| Formula | System | Method | Result |
|---|---|---|---|
| second intermediate species formed as HF splits the silicon–oxygen bond of SiF₃-OSiH₃ (a cluster mimicking SiO₂) in aqueous solution | 4 further explicit waters, etchant at 1 mol/L, associative path; at this point: adduct | ωB97M-V/SMD//B3LYP-D4 | Si-O Wiberg bond order (bond to the leaving group) 0.53; intrinsic atomic orbital charge on the central Si 1.98 e; intrinsic atomic orbital charge on the leaving O -0.98 e |
| second transition state in the aqueous cleavage of the Si-O bond of SiF-O at a corner of the cube Si8O12, whose other corners bear H (a cluster model of SiO2) by HF | 3 further explicit waters, etchant at 1 mol/L, associative path; at this point: H transfer | ωB97M-V/SMD//B3LYP-D4 | Si-O Wiberg bond order (bond to the leaving group) 0.39; intrinsic atomic orbital charge on the central Si 1.99 e; intrinsic atomic orbital charge on the leaving O -0.89 e |
| first transition state in the aqueous cleavage of the Si-O bond of Si(NH2)(OH)2-OSiH3 (a cluster model of silicon oxynitride) by H3PO4 with H3O⁺ | 3 further explicit waters, etchant at 1 mol/L, its parts already together, associative path; at this point: Si-O forms | ωB97M-V/SMD//B3LYP-D4 | Si-O Wiberg bond order (bond to the leaving group) 0.72; intrinsic atomic orbital charge on the central Si 1.93 e; intrinsic atomic orbital charge on the leaving O -1.00 e; Si-O Wiberg bond order (forming bond) 0.04 |
| first transition state in the aqueous cleavage of the Si-O bond of Si(CF3)(OH)2-OSiH3 (a cluster model of a low-k film or a silane's monolayer) by HF2⁻ | 3 further explicit waters, etchant at 1 mol/L, associative path; at this point: Si-F forms | ωB97M-V/SMD//B3LYP-D4 | Si-O Wiberg bond order (bond to the leaving group) 0.69; intrinsic atomic orbital charge on the central Si 1.76 e; intrinsic atomic orbital charge on the leaving O -1.02 e; Si-F Wiberg bond order (forming bond) 0.20 |